compound	space group	functional	remark	excess enthalpy over a mechanical mixture of P2/m ScInAl2N4 and P2/m ScInGa2N4 [meV/atom]
ScInAlGaN4	P2/m, #10	r2SCAN	doubtful: it includes the strain energy of another functional's geometry	11.47